Computed values

According to HSE, In2O (#186) (in the Sc2O lattice) has a calculated band gap of 0.00 eV.

According to GGA-PBEsol, Mg4ZnO5 (R-3m) has a calculated band gap of 3.37 eV.

According to HSE, PtNiCuAl3 (#156) (under uniaxial strain of +1.2% in the [1-100] direction) has a calculated band gap of 0.00 eV.

According to GGA-PBEsol, Hf4AsGaN2 (#187) has a calculated band gap of 0.00 eV.

At the optB88-vdW level, ScCuIn (#216) shows a calculated band gap of 0.00 eV.

According to DFT-LDA, BGa3P3Sb (P3m1) has a calculated band gap of 0.00 eV.

According to GW (G0W0 from r2SCAN), CdB2TiO6 (#148) has a calculated band gap of 4.87 eV.

According to HSE, Sc3Pd2Cu (#123) has a calculated band gap of 0.00 eV.

At the r²SCAN level, Ta4Nb4CoRu (Cmmm) shows a calculated band gap of 0.00 eV.

When unstrained CaO (NaCl type, Fm-3m) is measured, the band gap is 7.0 eV (approximate value). According to r²SCAN, CaO ((110) plane strained biaxially by -1%) has a calculated band gap of 4.14 eV.

At the evGW@r2SCAN level, half-Heusler TiRhSb shows a calculated band gap of 1.36 eV.

At the HSE12s level, Sc2Ge (#129) (in the Ti2Ge lattice) shows a calculated band gap of 0.00 eV.

According to HSE, SrMgCdN2 (I4mm) (on the lattice of SrMgZnN2) has a calculated band gap of 1.11 eV.

At the rMS-RPBEl level, TiCu (#51) shows a calculated band gap of 0.00 eV.

At the HSE level, SrGaN (#129) (under uniaxial strain of -3% in the [100] direction) shows a calculated band gap of 0.00 eV.

As measured, CdS (F-43m) has a band gap of 2.4 eV (zincblende, 300 K, direct). According to GW (G0W0 from PBEsol), cubic CdS (#216) has a calculated band gap of 1.86 eV.